First-principles data

With ωB97M-V//ωB97X-D3(BJ), we obtain for gaseous Ni(CO) (name: carbonylnickel) (remark: unsure, as CCSD(T) disagrees; the double hybrid and the other functionals disagree) an adiabatic ionization potential of 7.11 eV.
Calculations on gaseous [AlMe2Cl]2 (name: chlorodimethylaluminium dimer) with r2SCAN-D4//ωB97X-D3(BJ) yield an adiabatic ionization potential of 8.62 eV.
Calculations on gaseous PGMEA (name: 1-methoxy-2-propyl acetate) with r2SCAN-D4//ωB97X-D3(BJ) (remark: not checked against measurements) yield an adiabatic ionisation potential (AIP) for forming the rearranged cation of 8.07 eV.
Calculations on gaseous P(iPr)Cl (name: chloro(isopropyl)phosphorus) with ωB97M-V//ωB97X-D3(BJ) (remark: not checked against measurements) yield an adiabatic ionization potential of 7.77 eV.
With B2GP-PLYP-D3(BJ)//ωB97X-D3(BJ), we obtain for gaseous c-C3F6 (name: hexafluorocyclopropane) (remark: not checked against measurements) an adiabatic ionisation potential (AIP) for forming the rearranged cation of 10.05 eV and a vertical detachment energy (VDE) of the anion of 1.88 eV.
Calculations on gaseous CH2BrI (name: bromoiodomethane) with CCSD(T)//ωB97X-D3(BJ) (remark: not checked against measurements) yield an adiabatic ionisation potential (AIP) for forming the rearranged cation of 9.52 eV, an AEA to a weakly bound anionic complex of fragments of 1.12 eV and a VDE of the anion (dissociated into weakly bound fragments) of 3.21 eV.
Calculations on gaseous CF3CHF (name: 1,2,2,2-tetrafluoroethyl radical) with CCSD(T)//ωB97X-D3(BJ) yield an adiabatic ionization potential of 9.62 eV and an AEA of 1.48 eV.
Calculations on gaseous CF3 (name: trifluoromethyl radical) with CCSD(T)//ωB97X-D3(BJ) yield an adiabatic ionization potential of 9.04 eV and an AEA of 1.77 eV.
With r2SCAN-D4//ωB97X-D3(BJ), we obtain for gaseous Hguan (name: N,N'-diisopropyl-N'',N''-dimethylguanidine) an adiabatic ionization potential of 6.91 eV.
With B2GP-PLYP-D3(BJ)//ωB97X-D3(BJ), we obtain for gaseous SnCl2(OiPr) (name: dichloro(isopropoxo)tin) (remark: not checked against measurements; the ion is at best metastable) an adiabatic ionization potential of 8.05 eV.
With B2GP-PLYP-D3(BJ)//ωB97X-D3(BJ), we obtain for gaseous ZrFCl (name: chlorofluorozirconium) (remark: not checked against measurements) an adiabatic ionization potential of 7.21 eV.
Calculations on gaseous MnF3 (name: manganese trifluoride) with CCSD(T)//ωB97X-D3(BJ) (remark: not checked against measurements; a large triples correction) yield an adiabatic ionization potential of 11.85 eV.
Calculations on gaseous ZnF2 (name: zinc difluoride) with CCSD(T)//ωB97X-D3(BJ) (remark: not checked against measurements) yield an adiabatic ionization potential of 13.95 eV, an EA (vertical) of 0.30 eV, an AEA of 0.83 eV and a vertical detachment energy (VDE) of the anion of 2.11 eV.
Calculations on gaseous SH(OiPr) (name: hydrido(isopropoxo)sulfur) with r2SCAN-D4//ωB97X-D3(BJ) (remark: not checked against measurements; the ion is at best metastable) yield an adiabatic ionization potential of 8.28 eV.
With ωB97M-V//ωB97X-D3(BJ), we obtain for gaseous MoPhF4 (name: tetrafluoro(phenyl)molybdenum) (remark: not checked against measurements; a ground state's spin is unsure) an adiabatic ionisation potential (AIP) for forming the rearranged cation of 8.57 eV.
With ωB97M-V//ωB97X-D3(BJ), we obtain for gaseous GeCl(NEt2) (name: chloro(diethylamido)germanium) (remark: not checked against measurements) an adiabatic ionization potential of 8.11 eV.
With B2GP-PLYP-D3(BJ)//ωB97X-D3(BJ), we obtain for gaseous TiF4(OH2) (name: aquatetrafluorotitanium) (remark: not checked against measurements; DFT may falsely share the charge between the ion's pieces) an adiabatic IP (cation fragments into a weakly bound complex) of 11.79 eV.
With r2SCAN-D4//ωB97X-D3(BJ), we obtain for gaseous SeHMe (name: hydrido(methyl)selenium) (remark: not checked against measurements) an adiabatic ionization potential of 8.84 eV.
With CCSD(T)//ωB97X-D3(BJ), we obtain for gaseous ReH3 (name: rhenium trihydride) (remark: not checked against measurements; a ground state's spin is unsure) an adiabatic ionization potential of 7.72 eV and an EA (vertical) of 1.42 eV.
Calculations on gaseous GeH(SiH3) (name: hydrido(silyl)germanium) with CCSD(T)//ωB97X-D3(BJ) (remark: not checked against measurements) yield an adiabatic ionisation potential (AIP) for forming the rearranged cation of 8.08 eV, an EA (vertical) of 1.46 eV, an AEA of 1.58 eV and a vertical detachment energy (VDE) of the anion of 1.66 eV.
With B2GP-PLYP-D3(BJ)//ωB97X-D3(BJ), we obtain for gaseous CoI2 (name: cobalt diiodide) (remark: not checked against measurements; a ground state's spin is unsure) an adiabatic ionization potential of 9.00 eV.
Calculations on gaseous Hf(CH2Ph)Cl2 (name: (benzyl)dichlorohafnium) with ωB97M-V//ωB97X-D3(BJ) (remark: not checked against measurements) yield an adiabatic ionisation potential (AIP) for forming the rearranged cation of 5.60 eV.
Calculations on gaseous [ZnCl2]2 (name: zinc dichloride dimer) with ωB97M-V//ωB97X-D3(BJ) (remark: not checked against measurements) yield an adiabatic ionization potential of 11.12 eV, an EA (vertical) of 0.49 eV, an adiabatic EA with rearrangement of the anion of 1.91 eV and an anion VDE (rearranged anion structure) of 3.60 eV.
Calculations on gaseous SnCl3(NHMe) (name: trichloro(methylamido)tin) with r2SCAN-D4//ωB97X-D3(BJ) (remark: not checked against measurements; the ion is at best metastable) yield an adiabatic ionization potential of 8.62 eV.
Calculations on gaseous ZnEt(nPr) (name: ethyl(propyl)zinc) with r2SCAN-D4//ωB97X-D3(BJ) (remark: not checked against measurements) yield an adiabatic ionization potential of 7.75 eV.
Calculations on gaseous Ni(CO)3 (name: tricarbonylnickel) with ωB97M-V//ωB97X-D3(BJ) (remark: unsure, as CCSD(T) disagrees; the double hybrid and the other functionals disagree) yield an adiabatic ionization potential of 7.57 eV.
With CCSD(T)//ωB97X-D3(BJ), we obtain for gaseous CoH2Cl (name: chlorodihydridocobalt) (remark: not checked against measurements; a large triples correction; a ground state's spin is unsure; a species has a lower, rearranged form) an adiabatic ionisation potential (AIP) for forming the rearranged cation of 7.25 eV and an AEA of 3.05 eV.
Calculations on gaseous CuI (name: copper monoiodide) with r2SCAN-D4//ωB97X-D3(BJ) (remark: not checked against measurements; includes a large, rough spin-orbit shift) yield an adiabatic ionization potential of 8.75 eV.
With PBE0-D3(BJ)//ωB97X-D3(BJ), we obtain for gaseous CoO(OH) (name: hydroxooxocobalt) (remark: not checked against measurements; a ground state's spin is unsure) an adiabatic ionization potential of 10.34 eV.
Calculations on gaseous AsMe2 (name: dimethylarsenic) with ωB97M-V//ωB97X-D3(BJ) yield an adiabatic ionization potential of 7.77 eV.
Calculations on gaseous SiBr2I (name: dibromoiodosilyl radical) with B2GP-PLYP-D3(BJ)//ωB97X-D3(BJ) yield an adiabatic ionization potential of 7.42 eV.
Calculations on gaseous Ru(CO)(CNMe) (name: carbonyl(methyl isocyanide)ruthenium) with ωB97M-V//ωB97X-D3(BJ) (remark: not checked against measurements; unsure, as CCSD(T) disagrees; a ground state's spin is unsure) yield an adiabatic ionization potential of 6.08 eV.